AsSF in P21/m, monoclinic
functional: r2SCAN+rVV10
shear modulus: 13.6 GPa
modulus of elasticity: 33.4 GPa
Poisson ratio (ν): 0.22
ρ_calc: 3.38 g/cm^3
incompressibility K: 13.9 GPa
universal anisotropy factor A_U: 5.1